Computed values

## an O vacancy holding one H in amorphous In-Ti oxide (In:Ti = 5:1)
DD-PBE0 results
remark: a learned potential made the glass; not checked against measurements
std. dev. of ΔEr per H over sites, vacancy filled from H2 gas, charge 0 when empty and +1 when filled, Fermi level at the conduction band minimum: 0.43 eV
std. dev. of ΔEr per H over sites, vacancy filled from H2 gas, charge +2 when empty and +1 when filled, Fermi level at the conduction band minimum: 0.56 eV